{"compound": "Zn2SnGeAs4", "space_group": "I-4", "method": "the study of doping limits (r2SCAN, against HSE06's band edges)", "n-type doping limit below the conduction-band bottom [eV]": -0.13, "p-type doping limit above the valence-band top [eV]": -0.28}
{"compound": "MgZnSe2", "space_group": "Pmn21", "method": "the study of doping limits (r2SCAN+rVV10, against HSE06's band edges)", "n-type doping limit below the conduction-band bottom [eV]": -0.05, "p-type doping limit above the valence-band top [eV]": -0.05}
{"compound": "Ga8SbAs7", "space_group": "F-43m", "method": "the study of doping limits (r2SCAN, against HSE06's band edges)", "n-type doping limit below the conduction-band bottom [eV]": -0.55, "p-type doping limit above the valence-band top [eV]": -0.77}
{"compound": "Sn3Ge19Si4", "space_group": "C2", "method": "the study of doping limits (r2SCAN+rVV10, against HSE06's band edges)", "n-type doping limit below the conduction-band bottom [eV]": -0.31}